GAM gives Pd3Ni3Sn2 (Pmmm) a density of states within about 0.4 eV of the Fermi level of 0.797 states/eV per atom.

GGA-PBEsol predicts that neutral bismuth on the molybdenum site in BiMoO4 (Pnc2) (cell size N_atoms = 24) has a density of states within about 0.4 eV of the Fermi level of 0.253 states/eV per atom, a net spin moment of the cell of 0.000 μB and a largest spin moment on one atom of 0.000 μB.

DFT-LDA predicts that I substituting for Cl (next to 1 Cu) in Cs2PdCuCl6 (I4/mmm) (1 in 24) has a density of states within about 0.4 eV of the Fermi level of 0.403 states/eV per atom.

GGA-PBEsol gives Ge3LaTi (P6_3/mmc) a density of states within about 0.4 eV of the Fermi level of 0.321 states/eV per atom.

GGA-PBEsol gives indium incorporated on the magnesium sublattice in AlMgZr6 (P4/mmm) (1 out of 4) a density of states within about 0.4 eV of the Fermi level of 0.895 states/eV per atom.

HSEsol gives lead incorporated on the arsenic sublattice (site 3 of 3) in As4Ca2Ni3Ti (C222) (1 out of 12) (remark: doubtful: the average over energy may be far from the value at the Fermi level itself, and can even change the other way) a density of states within about 0.4 eV of the Fermi level of 0.282 states/eV per atom.

GGA-PBEsol gives a neutral zirconium vacancy in Ag2InZr (Fm-3m) (cell size N_atoms = 32) a density of states within about 0.4 eV of the Fermi level of 0.352 states/eV per atom.

r²SCAN gives a neutral aluminum vacancy (site 4 of 4) in Al8CaMg3 (P3m1) (cell size N_atoms = 36) a density of states within about 0.4 eV of the Fermi level of 0.419 states/eV per atom.